Calculated properties

[r2SCAN] tetragonal FeCu8 (No. 139): net magnetic moment μ = 0.35 μB per atom
[LDA] tetragonal V2B (No. 140), at 5 gigapascals: density of states N(E) averaged over approximately EF ± 0.2 eV = 0.596 states/eV per atom
[r2SCAN] monoclinic Be2Sn2P3As (No. 5): length of lattice vector a = 12.24 angstrom, b lattice parameter = 5.458 angstrom, c = 5.459 angstrom, density = 4.299 g cm⁻³, average nearest-neighbor distance ⟨dNN⟩ = 2.286 angstrom, lattice angle β of the conventional cell = 116.3 deg
[PBEsol] ZnO (P3m1), +1.2% uniaxial strain along [11-20]: lowest photon energy hν with α ≥ 10 μm⁻¹ = 2.521 eV, R at 589 nm = 14.06 %, RI at 589 nm = 2.099, extinction coefficient κ (λ = 589 nm) = 0.407, RI at 193 nm = 2.061, extinction coefficient κ (λ = 193 nm) = 0.621 [experiment: unstrained ZnO (zincite, P63mc): refractive index 2.013 (at 589 nm)]
[vdW-DF3-opt2] tetragonal Rh3Ag2Cu2 (No. 107) (remark: doubtful: it includes the strain energy of another functional's geometry): formation enthalpy = 0.13 eV atom⁻¹
[PBEsol] monoclinic NbMoCo (No. 8), chemically ordered, Cm: density of states N(E) averaged over approximately EF ± 0.4 eV = 1.038 states/eV per atom, energy per atom referenced to the I4mm atomic arrangement = 88.17 meV/atom
[r2SCAN] cubic NiHgC6N6 (No. 225), at the lattice parameters of NiZnC6N6: elastic stiffness coefficient c11 = 168.2 GPa, elastic stiffness coefficient c12 = 64.34 GPa, elastic stiffness coefficient c44 = -9.54 GPa
[PBEsol+DMFT] orthorhombic Li5MnPt6 (No. 71), at the lattice parameters of Mg5MnPt6: maximum long-time d-shell magnetic moment in the paramagnetic phase = 4.039 μ_B, max. d-shell μ_inst = 4.137 μ_B
[HSE06] rhombohedral Cs3MoO3H3 (No. 146), +2% uniaxial deformation along [1-100], cell otherwise fixed: effective mass of electrons = 1.00 m0
[PBEsol] orthorhombic PbSnHgSe3 (No. 44): formation enthalpy = -0.35 eV atom⁻¹
[rVV10] C9H10As2 (P21): effective mass of electrons = 2.39 m0
[HISS] Cr3Te4 (R-3), on the lattice of Mo3Te4: calculated electronic band gap = 0.00 eV